Simulation summary

| Crystal | Case | Theory | Remark | Result |
|---|---|---|---|---|
| non-centrosymmetric orthorhombic ZrO2 (Pca2_1) with a cation-site La fraction of 12.5%, a compensating O-site vacancy fraction of 3.12% and the dopants filling neighbouring cation sheets one at a time perpendicular to the a direction | zero stress, Zr28La4O62 supercell, single domain, axis 1 ∥ long axis, axis 3 ∥ P (fluorite reference) | r2SCAN+rVV10 | a more distorted form of the stress-free polar phase is lower | clamped-ion piezoelectric coefficient e33 0.46 C m⁻²; internal-relaxation part of the piezoelectric stress coefficient e33 -1.33 C m⁻²; clamped-ion elastic modulus C33 402 GPa |
| polar Pca2₁ HfO2 with cation-site fractions of 6.25% Y and 6.25% Ta | film orientation (001), biaxial strain 0%, alloy model: one Hf28Y2Ta2O64 SQS, domain state: single, tensor axes: 1 = long axis, 3 = P direction from the fluorite reference | r2SCAN+rVV10 | - | clamped-ion piezoelectric coefficient e33 0.62 C m⁻²; internal-relaxation part of the piezoelectric stress coefficient e33 -2.05 C m⁻²; clamped-ion elastic modulus C33 451 GPa |
| wurtzite AlN with 18.8% Ca on the cation sublattice compensated by V_N on 6.25% of N sites | σ = 0, monodomain, single SQS configuration, Al39Ca9N45 | r2SCAN+rVV10 | - | clamped-ion piezoelectric coefficient e33 -0.26 C m⁻²; internal-relaxation part of the piezoelectric stress coefficient e33 1.53 C m⁻²; clamped-ion elastic modulus C33 363 GPa |
| polar orthorhombic ZrO2 (Pca2₁) with N on 3.12% of anion sites, charge-compensated by vacancies on 1.56% of O sites | (001) film, biaxial misfit strain -2%, Zr32O61N2 computational cell, one domain, axis 1 longest, P defined relative to fluorite and pointing along axis 3 | r2SCAN+rVV10 | functionals disagree widely | clamped-ion piezoelectric coefficient e33 0.67 C m⁻²; internal-relaxation part of the piezoelectric stress coefficient e33 -1.28 C m⁻² |